{"formula": "ZnMg5O6", "sg": "C2/m, monoclinic", "case": "(001)-plane biaxial strain: -3%, cell clamped out of plane", "xc": "DFT (PBE)", "calculated bandgap [eV]": 3.81}
{"formula": "A15 SnZr3", "xc": "DFT (PBEsol)", "a [Å]": 5.570, "density [g/cm³]": 7.542, "avg. NN distance rNN [Å]": 2.867, "measured": "a = 5.634 Å (beta-W type, Guinier X-ray diffraction)"}
{"formula": "Al2LuYO6", "sg": "I-42m, tetragonal", "xc": "DFT (PBEsol)", "calculated bandgap [eV]": 3.76}
{"formula": "ZnCd2S3", "sg": "Imm2, orthorhombic", "xc": "HSE06@PBE", "calculated Eg^dir [eV]": 2.321}